Computed values

amorphous indium gallium oxide with an atomic In:Ga ratio of 1:5, O atom (neighbours Ga at 1.86 Å (which has 5 O), Ga at 1.91 Å (3 O), Ga at 1.95 Å (5 O); 2.29 Å from the defect) at an O vacancy holding one H (charge -1; as H on metal; the missing O was bonded to 3 Ga; nearest metals Ga at 1.9 Å, Ga at 2.0 Å, Ga at 2.6 Å, Ga at 3.2 Å and Ga at 3.4 Å)
functional: LAK on r2SCAN geometries
remark: such values missed their lab check; a learned potential made the glass; metals trap two of the electrons, and in HSE06 such forms are almost never as stable as charge +1
¹⁷O NMR quadrupolar coupling parameter C_Q: 3.13 MHz
quadrupole asymmetry parameter η: 0.36

amorphous gallium zinc oxide with an atomic Ga:Zn ratio of 2:1, O atom (bonded to 1 Ga and 2 Zn; 2.25 Å from the defect) at an O vacancy holding one H (charge -1; as H on metal; the missing O was bonded to 2 Ga and 1 Zn; nearest metals Ga at 1.4 Å, Zn at 1.5 Å, Ga at 2.1 Å, Zn at 3.1 Å and Ga at 3.3 Å)
functional: HSE06 on r2SCAN geometries
remark: such values missed their lab check; a learned potential made the glass; metals trap two of the electrons, and in HSE06 such forms are almost never as stable as charge +1
¹⁷O NMR quadrupolar coupling parameter C_Q: 4.65 MHz

amorphous InGaZnO₄, O atom (bonded to 2 In and 2 Zn; 2.78 Å from the defect) at interstitial H (charge -1; as H on metal; nearest metals Zn at 1.7 Å, In at 2.1 Å, Zn at 2.9 Å, Ga at 3.0 Å and In at 3.2 Å)
functional: HSE06 on r2SCAN geometries
remark: such values missed their lab check; a learned potential made the glass; usually not the lowest form at this charge; includes a lasting rearrangement of the glass
¹⁷O NMR quadrupolar coupling parameter C_Q: 2.15 MHz

amorphous mixed oxide of indium, gallium and zinc in the atomic proportions 2:1:1, O atom (bonded to 3 In; to 3 In and 1 Zn without the defect; 3.44 Å from the defect) at an O vacancy (charge +2; the missing O was bonded to 2 In and 1 Ga; nearest metals In at 2.2 Å, Ga at 2.9 Å, Zn at 3.2 Å, In at 3.4 Å and Ga at 3.8 Å)
functional: HSE06 on r2SCAN geometries
remark: such values missed their lab check; a learned potential made the glass
¹⁷O NMR quadrupolar coupling parameter C_Q: 6.49 MHz

amorphous mixed oxide of indium, gallium and zinc in the atomic proportions 3:1:1, O atom (bonded to 3 In and 1 Zn; 3.28 Å from the defect) at interstitial H (charge +1; as a hydroxyl; nearest metals Ga at 2.5 Å, Zn at 2.6 Å, In at 2.7 Å, In at 2.9 Å and In at 3.1 Å)
functional: r²SCAN
remark: such values missed their lab check; a learned potential made the glass
¹⁷O NMR quadrupolar coupling parameter C_Q: 3.58 MHz
quadrupole asymmetry parameter η: 0.85

amorphous Ga-Zn oxide (Ga:Zn = 1:2), O atom (bonded to 4 Zn; 3.05 Å from the defect) at an O vacancy (charge 0; the missing O was bonded to 4 Zn; nearest metals Zn at 1.5 Å, Zn at 1.5 Å, Zn at 1.8 Å, Ga at 2.9 Å and Zn at 3.0 Å)
functional: HSE06 on r2SCAN geometries
remark: such values missed their lab check; a learned potential made the glass
¹⁷O NMR quadrupolar coupling parameter C_Q: -2.92 MHz

amorphous In-Ga-Zn oxide (In:Ga:Zn = 1:3:2), O atom (bonded to 1 In, 1 Ga and 2 Zn; 3.64 Å from the defect) at interstitial H (charge -1; as H on metal; nearest metals Zn at 1.6 Å, Ga at 1.8 Å, Zn at 2.8 Å, Zn at 2.9 Å and Ga at 2.9 Å)
functional: LAK on r2SCAN geometries
remark: such values missed their lab check; a learned potential made the glass; usually not the lowest form at this charge
¹⁷O NMR quadrupolar coupling parameter C_Q: -3.79 MHz

amorphous In-Ga-Zn oxide (In:Ga:Zn = 1:4:1), O atom (bonded to 1 In and 2 Ga at 1.80 to 2.14 Å), defect-free, quenched sample 1
functional: r2SCAN with semicore states
remark: such values missed their lab check; a learned potential made the glass
¹⁷O NMR quadrupolar coupling parameter C_Q: 5.48 MHz